DFT-r2SCAN run on ordered Mg0.2Cd0.8O (I-4, No. 82), temperature: 300 K finished: κph ∥ a = 8.3 W/m-K, κL along b = 8.3 W/m-K, lattice thermal conductivity κl in the c direction = 6.5 W/m-K
r²SCAN+U run on WFe2Ba3O9 (P-3m1, No. 164), temperature: 300 K finished: lattice contribution to the thermal conductivity = 4.6 W/m-K, lattice thermal conductivity without isotope scattering = 4.6 W/m-K, polycrystalline lattice thermal conductivity (100 nm grain size) = 3.5 W/m-K, lattice component of thermal diffusivity = 1.8 mm²/s, volumetric heat capacity at constant volume = 2.56 MJ/(m³ K), heat-capacity-weighted anharmonic linewidth (% of frequency) = 2.2